ordered In$_{0.25}$Al$_{0.75}$As (space group #215), Mg interstitial defect (Mg$_{i}$), ordered alloy by DD-RSH-CAM => nearest-neighbour Mg–As distance, charge state +2 2.56 Å